Calculated properties

In5Te (Cm, #8) by r2SCAN meta-GGA -> total magnetic moment per atom 0.0 μB/atom
ordered In0.2Ga0.8As0.9P0.1 (P1, #1) by r2SCAN+rVV10 -> total magnetic moment per atom 0.0 μB/atom
ordered CuIn0.75Al0.25Se2 (P1, #1) by r2SCAN+rVV10 -> total magnetic moment per atom 0.0 μB/atom
Ba3Te2O7 (C2/c, #15) by r2SCAN meta-GGA -> total magnetic moment per atom 0.0 μB/atom
VMo7PdAu3 (P2/m) by r2SCAN meta-GGA -> total magnetic moment per atom 0.0 μB/atom
Dy2Ir3Ga9 (Cmcm, #63) by r2SCAN meta-GGA (remark: 4f moments left out) -> total magnetic moment per atom 0.0 μB/atom
B4AsP3 (I-42m, #121) by r2SCAN+rVV10 -> total magnetic moment per atom 0.0 μB/atom
ScZr3C2 (R-3m) by r2SCAN meta-GGA -> total magnetic moment per atom 0.0 μB/atom
CsTa8B2Te8 (P422, #89) by r2SCAN meta-GGA -> total magnetic moment per atom 0.0 μB/atom
Cs4Li3MgSbTe3 (P4/nmm, #129) by HSE06+D3 -> total magnetic moment per atom 0.0 μB/atom
Ca15Mg(SeO3)16 (P1) by r2SCANh -> total magnetic moment per atom 0.0 μB/atom
orthorhombic Ba2TiO4 (Pnma, #62) by HSE06 hybrid DFT -> total magnetic moment per atom 0.0 μB/atom